Calculated properties

We ran r2SCAN on Nb3NiN (Cmcm) and found that its niobium 4d occupation number per atom is 4.0, its centroid of the occupied Nb 4d PDOS (EF = 0) is -2.67 eV, its nickel 3d occupation number per atom is 8.7, its centroid of the occupied Ni 3d PDOS (EF = 0) is -2.53 eV, its nitrogen 2p occupation number per atom is 4.0 and its centroid of the occupied N 2p PDOS (EF = 0) is -6.06 eV.
When monoclinic C12H19BiN2O4S (No. 7) is calculated with r2SCAN+rVV10, the sulfur 3p occupation number per atom is 1.2 and the occupied S 3p band centre relative to the VBM is -6.02 eV.
We ran r2SCAN on SrRhF5 (P21/c) and found that its rhodium 4d occupation number per atom is 7.1, its occupied Rh 4d band centre relative to the VBM is -1.99 eV, its fluorine 2p occupation number per atom is 5.6 and its occupied F 2p band centre relative to the VBM is -4.36 eV.
When NaGdW2O8 (I-4) is calculated with r2SCAN, the gadolinium 5d occupation number per atom is 1.1, the occupied Gd 5d band centre relative to the VBM is -3.06 eV, the gadolinium 4f occupation number per atom is 7.1, the occupied Gd 4f band centre relative to the VBM is -2.31 eV, the tungsten 5d occupation number per atom is 3.1 and the occupied W 5d band centre relative to the VBM is -3.78 eV.
We ran r2SCAN+U on V2O3F2 (P-1) and found that its vanadium 3d occupation number per atom is 2.9, its occupied V 3d band centre relative to the VBM is -3.70 eV, its oxygen 2p occupation number per atom is 4.8, its occupied O 2p band centre relative to the VBM is -4.01 eV, its fluorine 2p occupation number per atom is 5.6 and its occupied F 2p band centre relative to the VBM is -4.95 eV.
When orthorhombic Th5Os2Au2 (No. 64) is calculated with r2SCAN, the gold 5d occupation number per atom is 9.5 and the centroid of the occupied Au 5d PDOS (EF = 0) is -5.25 eV.
We ran r2SCAN on Y2MnRh4P3 (P-4m2) and found that its yttrium 4d occupation number per atom is 2.1, its centroid of the occupied Y 4d PDOS (EF = 0) is -3.04 eV, its manganese 3d occupation number per atom is 5.6, its centroid of the occupied Mn 3d PDOS (EF = 0) is -3.00 eV, its rhodium 4d occupation number per atom is 8.3 and its centroid of the occupied Rh 4d PDOS (EF = 0) is -3.47 eV.
When BaCaLa2Ni (P4/mmm) is calculated with r2SCAN, the nickel 3d occupation number per atom is 8.9 and the centroid of the occupied Ni 3d PDOS (EF = 0) is -2.25 eV.
When monoclinic Cs2H6TeO6Cl2 (No. 14) is calculated with r2SCAN, the cesium 5p occupation number per atom is 6.0, the occupied Cs 5p band centre relative to the VBM is -5.61 eV, the hydrogen 1s occupation number per atom is 0.3, the occupied H 1s band centre relative to the VBM is -5.74 eV, the tellurium 5s occupation number per atom is 0.8 and the occupied Te 5s band centre relative to the VBM is -10.45 eV.
We ran r2SCAN on monoclinic lead titanate (No. 15) and found that its lead 6s occupation number per atom is 1.8, its occupied Pb 6s band centre relative to the VBM is -5.45 eV, its lead 6p occupation number per atom is 1.0, its occupied Pb 6p band centre relative to the VBM is -2.55 eV, its titanium 3d occupation number per atom is 2.0 and its occupied Ti 3d band centre relative to the VBM is -3.16 eV.
We ran r2SCAN on Sc3OsC4 (C2/m) and found that its scandium 3d occupation number per atom is 1.8, its centroid of the occupied Sc 3d PDOS (EF = 0) is -3.27 eV, its osmium 5d occupation number per atom is 6.8, its centroid of the occupied Os 5d PDOS (EF = 0) is -3.24 eV, its carbon 2p occupation number per atom is 3.3 and its centroid of the occupied C 2p PDOS (EF = 0) is -4.78 eV.
When Sr2NdCu2NbO8 (I4/mcm) is calculated with r2SCAN+U, the oxygen 2p occupation number per atom is 5.1 and the occupied O 2p band centre relative to the VBM is -2.73 eV.
We ran r2SCAN+rVV10 on monoclinic RbK3In2Br6 (No. 12) and found that its rubidium 4p occupation number per atom is 6.0, its occupied Rb 4p band centre relative to the VBM is -9.97 eV, its potassium 3p occupation number per atom is 6.0, its occupied K 3p band centre relative to the VBM is -12.72 eV, its indium 5s occupation number per atom is 1.9 and its occupied In 5s band centre relative to the VBM is -2.17 eV.
When tetragonal Zr2Ir (No. 140) is calculated with r2SCAN, the zirconium 4d occupation number per atom is 3.0, the centroid of the occupied Zr 4d PDOS (EF = 0) is -2.06 eV, the iridium 5d occupation number per atom is 7.9 and the centroid of the occupied Ir 5d PDOS (EF = 0) is -3.46 eV.
We ran r2SCAN on rhombohedral Sm3HoO6 (No. 148) and found that its samarium 5d occupation number per atom is 1.2, its occupied Sm 5d band centre relative to the VBM is -1.82 eV, its holmium 5d occupation number per atom is 1.2, its occupied Ho 5d band centre relative to the VBM is -1.90 eV, its oxygen 2p occupation number per atom is 4.9 and its occupied O 2p band centre relative to the VBM is -1.29 eV.
We ran r2SCAN+rVV10 on tetragonal FrAgO (No. 139) and found that its silver 4d occupation number per atom is 9.7, its occupied Ag 4d band centre relative to the VBM is -3.50 eV, its oxygen 2p occupation number per atom is 5.2 and its occupied O 2p band centre relative to the VBM is -2.15 eV.
We ran r2SCAN+rVV10 on orthorhombic K4AuOCl (No. 63) and found that its chlorine 3p occupation number per atom is 5.8 and its occupied Cl 3p band centre relative to the VBM is -4.07 eV.
When BaAuInGe2 (I4mm) is calculated with r2SCAN, the indium 5p occupation number per atom is 2.3, the centroid of the occupied In 5p PDOS (EF = 0) is -3.37 eV, the germanium 4s occupation number per atom is 1.6, the centroid of the occupied Ge 4s PDOS (EF = 0) is -8.11 eV, the germanium 4p occupation number per atom is 3.0 and the centroid of the occupied Ge 4p PDOS (EF = 0) is -2.85 eV.
When monoclinic La8Bi3Sb3 (No. 5) is calculated with r2SCAN+rVV10, the bismuth 6p occupation number per atom is 3.6, the centroid of the occupied Bi 6p PDOS (EF = 0) is -2.46 eV, the antimony 5s occupation number per atom is 1.5, the centroid of the occupied Sb 5s PDOS (EF = 0) is -9.32 eV, the antimony 5p occupation number per atom is 3.6 and the centroid of the occupied Sb 5p PDOS (EF = 0) is -2.60 eV.
We ran r2SCAN+rVV10 on triclinic Mg(BC4N4)2·6H2O (No. 2) and found that its nitrogen 2p occupation number per atom is 3.5, its occupied N 2p band centre relative to the VBM is -1.74 eV, its hydrogen 1s occupation number per atom is 0.4 and its occupied H 1s band centre relative to the VBM is -5.93 eV.
We ran r2SCAN+U on triclinic Mn2TiV3(PO4)6 (No. 1) and found that its manganese 3d occupation number per atom is 5.1, its occupied Mn 3d band centre relative to the VBM is -3.26 eV, its titanium 3d occupation number per atom is 1.9, its occupied Ti 3d band centre relative to the VBM is -5.79 eV, its vanadium 3d occupation number per atom is 3.0 and its occupied V 3d band centre relative to the VBM is -3.11 eV.
When CsSmMnSe3 (Cmcm) is calculated with r2SCAN+rVV10, the cesium 5p occupation number per atom is 6.0, the occupied Cs 5p band centre relative to the VBM is -7.95 eV, the samarium 5d occupation number per atom is 1.9, the manganese 3d occupation number per atom is 5.4, the occupied Mn 3d band centre relative to the VBM is -2.49 eV and the selenium 4p occupation number per atom is 4.9.
When triclinic C24H24Cl2N8O4Pt (No. 2) is calculated with r2SCAN+rVV10, the platinum 5d occupation number per atom is 8.5, the occupied Pt 5d band centre relative to the VBM is -1.78 eV, the carbon 2p occupation number per atom is 2.6, the occupied C 2p band centre relative to the VBM is -5.39 eV, the oxygen 2p occupation number per atom is 4.7 and the occupied O 2p band centre relative to the VBM is -2.88 eV.
When orthorhombic V6ZnGa (No. 38) is calculated with r2SCAN, the vanadium 3d occupation number per atom is 4.0, the centroid of the occupied V 3d PDOS (EF = 0) is -1.40 eV, the zinc 3d occupation number per atom is 9.9, the centroid of the occupied Zn 3d PDOS (EF = 0) is -7.19 eV, the gallium 4s occupation number per atom is 1.2 and the centroid of the occupied Ga 4s PDOS (EF = 0) is -7.20 eV.
We ran r2SCAN+rVV10 on monoclinic Ge3As2P (No. 12) and found that its germanium 4s occupation number per atom is 1.3, its occupied Ge 4s band centre relative to the VBM is -9.59 eV, its germanium 4p occupation number per atom is 2.5, its arsenic 4s occupation number per atom is 1.7, its occupied As 4s band centre relative to the VBM is -10.81 eV and its arsenic 4p occupation number per atom is 3.4.
We ran r2SCAN+rVV10 on hydrogen chloride phase III and found that its hydrogen 1s occupation number per atom is 0.4, its occupied H 1s band centre relative to the VBM is -4.70 eV, its chlorine 3p occupation number per atom is 5.3 and its occupied Cl 3p band centre relative to the VBM is -1.66 eV.
When monoclinic Ta3As (No. 15) is calculated with r2SCAN, the tantalum 5d occupation number per atom is 4.1, the centroid of the occupied Ta 5d PDOS (EF = 0) is -2.48 eV, the arsenic 4s occupation number per atom is 1.4, the centroid of the occupied As 4s PDOS (EF = 0) is -13.10 eV, the arsenic 4p occupation number per atom is 3.6 and the centroid of the occupied As 4p PDOS (EF = 0) is -5.42 eV.
When rhombohedral Ba6IrPtAu2 (No. 146) is calculated with r2SCAN, the barium 5p occupation number per atom is 6.0, the centroid of the occupied Ba 5p PDOS (EF = 0) is -13.98 eV, the iridium 5d occupation number per atom is 8.9, the centroid of the occupied Ir 5d PDOS (EF = 0) is -1.64 eV, the platinum 5d occupation number per atom is 9.6 and the centroid of the occupied Pt 5d PDOS (EF = 0) is -2.66 eV.
When triclinic C9H13CuIN9S3 (No. 2) is calculated with r2SCAN+rVV10, the copper 3d occupation number per atom is 9.7, the occupied Cu 3d band centre relative to the VBM is -1.08 eV, the carbon 2p occupation number per atom is 2.4, the occupied C 2p band centre relative to the VBM is -6.67 eV, the nitrogen 2p occupation number per atom is 3.0 and the occupied N 2p band centre relative to the VBM is -6.00 eV.
We ran r2SCAN+U on monoclinic Tl4Ni7(PO4)6 (No. 8) and found that its thallium 6s occupation number per atom is 1.8, its occupied Tl 6s band centre relative to the VBM is -2.58 eV, its thallium 6p occupation number per atom is 0.6, its occupied Tl 6p band centre relative to the VBM is -3.75 eV, its nickel 3d occupation number per atom is 8.2 and its occupied Ni 3d band centre relative to the VBM is -2.83 eV.
We ran r2SCAN on triclinic KMnTiS3 (No. 2) and found that its potassium 3p occupation number per atom is 6.0, its occupied K 3p band centre relative to the VBM is -14.48 eV, its manganese 3d occupation number per atom is 5.4, its occupied Mn 3d band centre relative to the VBM is -2.98 eV, its titanium 3d occupation number per atom is 2.7 and its occupied Ti 3d band centre relative to the VBM is -2.60 eV.
We ran r2SCAN on Fe4NiIr (P21/m) and found that its iron 3d occupation number per atom is 6.7, its centroid of the occupied Fe 3d PDOS (EF = 0) is -2.79 eV, its nickel 3d occupation number per atom is 8.7, its centroid of the occupied Ni 3d PDOS (EF = 0) is -2.50 eV, its iridium 5d occupation number per atom is 8.1 and its centroid of the occupied Ir 5d PDOS (EF = 0) is -3.33 eV.